Simulation summary

compound; space group; system; functional; result
W3MoS8; P-6m2; +4.5% biaxial strain in the (0001) plane; GFN1-xTB (tight binding); "energy relative to the unstrained cell 44.99 meV/atom; mean in-plane stress, positive in tension 8.723 GPa"
InGaAlAs3; P3m1, no. 156; shear strain of +5.4% between the [0001] and [11-20] directions; DFT (PBE); "energy relative to the unstrained cell 6.855 meV/atom; shear stress 1.582 GPa"
Ge3Si11; R3m; +1% uniaxial strain along [0001]; SevenNet-l3i5 (machine-learned potential); "energy relative to the unstrained cell 0.832 meV/atom; uniaxial stress, positive in tension 1.257 GPa"
MgCuAl2; Cmcm, no. 63; shear strain of +2.25% between the [100] and [010] directions; PET-OMAD-S (machine-learned potential); "energy relative to the unstrained cell 0.874 meV/atom; shear stress 0.786 GPa"
WMoS2Se2; P-6m2, no. 187; biaxial ε∥ = +1.5%, (0001) plane; PBE+D3(BJ); "energy relative to the unstrained cell 6.262 meV/atom; mean in-plane stress, positive in tension 3.667 GPa"
InAlGa2N3P; Pm; -3% biaxial strain in the (001) plane; SevenNet-0 (machine-learned potential); "energy relative to the unstrained cell 13.65 meV/atom; mean in-plane stress, positive in tension -5.034 GPa"
ReMoO6; Pmm2, no. 25; [010] axis strained uniaxially by -4.5%; MACE-MPA-0 (machine-learned potential); "energy relative to the unstrained cell 31.10 meV/atom; uniaxial stress, positive in tension -12.67 GPa"
InGaAlN3; Cmc21, no. 36; biaxial ε∥ = +1.5%, (010) plane; CHGNet 0.3.0 (machine-learned potential); "energy relative to the unstrained cell 3.709 meV/atom; mean in-plane stress, positive in tension 3.127 GPa"
MgZnGe2O6; R3, no. 146; +1.6% strain along the [0001] axis, no transverse cell relaxation; DFT (PBEsol); "energy relative to the unstrained cell 1.887 meV/atom; uniaxial stress, positive in tension 4.183 GPa"
SnGe2SiO8; C2, no. 5; biaxial ε∥ = -1.5%, (100) plane; DFT (PBEsol); "energy relative to the unstrained cell 1.262 meV/atom; mean in-plane stress, positive in tension -0.562 GPa"
BaPbZr2O6; Pmm2, no. 25; [001] axis strained uniaxially by +3%; MACE-MPA-0 (machine-learned potential); "energy relative to the unstrained cell 4.822 meV/atom; uniaxial stress, positive in tension 2.881 GPa"
TaW2; Fmmm; +1.5% uniaxial strain along [010]; EAM (force field); "energy relative to the unstrained cell 3.786 meV/atom; uniaxial stress, positive in tension 4.939 GPa"
Sb2SeTe2; -; 2D sheet, uniaxial strain of +1% parallel to the shortest primitive vector, no Poisson relaxation; DFT (PBEsol); "energy relative to the unstrained cell 0.591 meV/atom; uniaxial stress, positive in tension 0.649 N/m"
WTe2; -; sheet, -0.8% uniaxial strain in its plane, at right angles to a shortest lattice vector; Stillinger-Weber (force field); "energy relative to the unstrained cell 0.620 meV/atom; uniaxial stress, positive in tension -0.675 N/m"
Ti3Ta3Al2C4; P3m1, no. 156; biaxial ε∥ = +1%, (10-10) plane; MACE-MPA-0 (machine-learned potential); "energy relative to the unstrained cell 3.189 meV/atom; mean in-plane stress, positive in tension 3.914 GPa"
Ga2BAs3; P3m1, no. 156; biaxial ε∥ = -1%, (0001) plane; DFT (PBE); "energy relative to the unstrained cell 2.250 meV/atom; mean in-plane stress, positive in tension -1.696 GPa"